Simulation summary

* lithium aluminum disulfide (P6₃/mmc, No. 194): mBEEF calculated band gap 2.70 eV
* HfTi₂Cu₂NiAl₃ (Amm2, No. 38): r²SCAN volume 14.9 Å³ per atom
* yttrium pyrogermanate (C2/m, No. 12), +1% biaxial strain in the (001) plane: r²SCAN energy relative to the unstrained cell 1.571 meV/atom, mean in-plane stress, positive in tension 1.779 GPa
* RuPt₅ (Cmmm, No. 65): HSE06 bulk modulus 287 GPa
* Cu₂InGaSe₄ (I4̄2m, No. 121): r2SCANh calculated band gap 0.77 eV
* MnCo2Pb3 (Cmmm): LDA calculated band gap 0.00 eV
* stannite copper zinc germanium sulfide: PBEsol (remark: without LO-TO splitting) highest zone-center phonon frequency 368 cm⁻¹
* AcAgOSe (P4/nmm, No. 129), +1.5% biaxial strain in the (110) plane: LDA calculated smallest direct gap 0.931 eV